r2SCAN predicts that zinc titanium nitride (ZnTi$_4$N$_3$) (P6$_3$/mmc, hexagonal) has a states at the Fermi level of 0.53 per eV per atom.
r2SCAN predicts that yttrium zirconium germanide (YZrGe$_4$) (Amm2, orthorhombic) has a states at the Fermi level of 0.26 per eV per atom.
r2SCAN+rVV10 gives ScHCl (R-3m) a states at the Fermi level of 0.20 per eV per atom.
r2SCAN predicts that the Y-Sn compound Y$_3$Sn$_7$ (Cmmm, orthorhombic) has a states at the Fermi level of 0.33 per eV per atom.
r2SCAN+U predicts that EuV(PO$_4$)$_2$ (C2/m, monoclinic) has a states at the Fermi level of 0.70 per eV per atom.
r2SCAN predicts that Y4C2TeSe (P-6m2) has a states at the Fermi level of 0.10 per eV per atom.
r2SCAN gives the Ba-Rh-Ga compound BaRhGa$_6$ (P4/mmm, tetragonal) a states at the Fermi level of 0.37 per eV per atom.
r2SCAN gives the Ba-Mg-In-Sn compound BaMg$_2$InSn (P4/nmm, tetragonal) a states at the Fermi level of 0.31 per eV per atom.